Computed values

monoclinic PtPdTe2S2 in Pm, #6, under biaxial strain of +0.8% in the (001) plane by rev-vdW-DF2 => DOS near EF (about ±0.2 eV) 0.371 states/eV per atom, strain energy 0.865 meV/atom, ⟨σ∥⟩ (tension positive) 0.859 GPa
orthorhombic TiTaO4 in Cmmm, #65, -2% uniaxial strain parallel to [010] by DFT (PBE) => DOS near EF (about ±0.2 eV) 0.531 states/eV per atom, DOS spin polarization near EF 59.01 %, highest spin moment of any atom 0.514 Bohr magnetons, strain energy 5.025 meV/atom, uniaxial normal stress (compression negative) -6.807 GPa
rhombohedral HfVN2 in R-3m, #166 by DFT (r2SCAN) => DOS near EF (about ±0.2 eV) 0.463 states/eV per atom, mean Fermi velocity ⟨vF⟩ 4.331 10⁵ m/s
WZrS2Te2 in P-6m2 by DFT (LDA) => DOS near EF (about ±0.2 eV) 0.400 states/eV per atom
cubic GdBi in Fm-3m, #225, +1.6% biaxial (111) strain at constant perpendicular cell length by DFT (PBEsol) (remark: doubtful: the average over energy may be far from the value at the Fermi level itself, and can even change the other way) => DOS near EF (about ±0.2 eV) 0.238 states/eV per atom, mean Fermi velocity ⟨vF⟩ 3.097 10⁵ m/s, DOS spin polarization near EF -29.06 %
orthorhombic PtSi, -1% uniaxial strain parallel to [010] by revPBE => DOS near EF (about ±0.2 eV) 0.239 states/eV per atom
monoclinic Hf2TaS5Se in Cm, #8, under biaxial strain of -1.5% in the (001) plane by PBE+D3(BJ) => DOS near EF (about ±0.2 eV) 0.285 states/eV per atom, strain energy 3.578 meV/atom, ⟨σ∥⟩ (tension positive) -1.819 GPa
monoclinic WPtPd2Si4 in Pm, #6, lattice fixed to that of CoPtPd2Si4 by BLYP => DOS near EF (about ±0.2 eV) 0.440 states/eV per atom